First-principles data

With LDA, we obtain for a (010) slab of monoclinic As2 W1 (space group C2/m, monoclinic) (4.9 Å slab) a calculated band-gap energy of 0.00 eV.

With HSE06, we obtain for tetragonal Au2 Pb1 Y2 (space group P42/mnm, tetragonal) a mean density of states in a window of roughly ±0.4 eV centred on E_F of 0.366 states/eV per atom.

Calculations on substitutional palladium on the gold site (Pd_Au) in tetragonal Au2 Zr1 (space group I4/mmm, tetragonal) (1 of 18 replaced) with PBEsol yield a substitutional energy of -0.57 eV.

Calculations on substitutional zinc on the indium site (Zn_In) (9-fold site) in hexagonal Ag1 In1 Ni2 (space group P-6m2, hexagonal) (1 of 9 replaced) with r2SCAN yield an a of 5.045 angstrom, a unit cell dimension c of 8.805 angstrom, an average distance from the dopant site to its 9 nearest neighbors of 2.657 angstrom and a ΔV_atom/V_atom of -0.990 %.

Calculations on a slab cut parallel to the (11-20) plane of As1 Ba1 Pd1 (about 9 Å thick, with cobalt in place of the outermost palladium) with vdW-DF2 yield a calculated band-gap energy of 0.00 eV.

With MS1, we obtain for Sn substituting for Fe in FeCo2Ga (space group Fm-3m) (1 in 8) a mean density of states in a window of roughly ±0.4 eV centred on E_F of 0.450 states/eV per atom, a spin polarization near the Fermi level of 1.65 %, a net magnetic moment of the simulation cell (spin only) of 36.06 μB and a maximum site-projected spin moment of 2.842 μB.

With HISS, we obtain for a (100) slab of orthorhombic Ge1 Te2 Y3 (space group Immm, orthorhombic) (8.4 Å slab) a calculated band-gap energy of 0.00 eV.

Calculations on monoclinic Fe1 Ni3 Pt1 (space group Cm, monoclinic) with WC yield a net spin moment of 0.98 μB per atom.

Calculations on trigonal Au1 In1 Ni2 Sb1 (space group P3m1, trigonal) with PBEsol yield a volume per atom of 16.7 A^3/atom.

Calculations on orthorhombic Bi1 Ga1 La1 Sb1 (space group C2221, orthorhombic) with SCAN+rVV10 (remark: doubtful: it includes the strain energy of another functional's geometry) yield a formation energy per atom of -0.72 eV per atom.

Calculations on substitutional ytterbium on the yttrium site (Yb_Y) (site 1 of 2) in tetragonal Si3 Y1 (space group I4/mmm, tetragonal) (1 of 8 replaced) with PET-OMat-S (machine-learned potential) yield a substitutional energy of 0.06 eV.

With PBEsol, we obtain for rhombohedral Pb1 Po2 Sn1 (space group R-3m, rhombohedral) a formation energy per atom of -0.19 eV per atom.